Calculations on a Zn atom (in HOZn; bonded to O, and to 2 O of the surface) of the adsorbed product of the step O-ZnEt* + OH → O-Zn(OH)* + Et (earlier: ZnEt2 binds at O-H and loses Et as C2H6) on hydroxylated wz-ZnO(0001) (5.6 μ-OH nm⁻²) (at a coverage of 0.92/nm²) with r2SCAN+rVV10 (remark: the slab has an unscreened polarization field; the product may have lower forms) yield a bond length Zn-O of 1.94 Å, a shortest bond length Zn-O (to the surface) of 1.82 Å, a longest bond length Zn-O (to the surface) of 1.92 Å and a height above the adsorbate-free surface's top heavy atom of 0.8 Å.